Calculated properties

DFT (PBEsol) run on ordered Sn0.5Si0.25Ge0.25O2 (space group Immm) finished: m_h* (harmonic average over directions) = 1.342 mₑ, isotropic shear modulus μ (Hill approximation) = 114.5 GPa, Hill-averaged Young's modulus = 293.6 GPa, maximum zone-centre vibrational frequency of the computational cell = 800.4 cm⁻¹, energy of mixing ΔE_mix (reference states: SnGeO4 and SnSiO4, both in space group Cmmm) = 2.640 meV atom⁻¹, VRH Poisson's ratio = 0.282
DFT (PBE) run on ZrGe2SiO8 (space group Cmmm), (1 0 0) surface, 9.3 Å thick finished: electron affinity χ = 5.74 eV